DFT results

formula & space group & theory & magnetic moment [Bohr magnetons per atom] \\
\hline
Al$_{3}$Co$_{4}$Mn & Im-3m, #229 & DFT (PBE) & 0.50 \\
Cs$_{2}$SiSe$_{4}$ & C2/m, #12 & DFT (PBE) & 0.00 \\